Simulation summary

When CrHf4CN4 [I4mm, no. 107] is calculated with LAK (remark: doubtful: it includes the strain energy of another functional's geometry), the formation energy is -1.49 eV/atom.